amorphous SiO2 with 4.1 OH per nm², reaction O-H* + O-B(OEt)2* → (O)2B(OEt)* + EtOH (later ligand exchange; following O-H* + B(OEt)3 → O-B(OEt)2* + EtOH; the grafted B is bonded to one O of the surface), 1.45 nm² cell / HSE06-D3(BJ)//r2SCAN+rVV10 (remark: r2SCAN+rVV10 missed its lab check on barriers; one patch of a glass that a learned potential made) / activation barrier: 1.04 eV / reverse barrier (from the adsorbed products): 0.34 eV / overall barrier (largest rise from any state to a later one, desorption included): 1.04 eV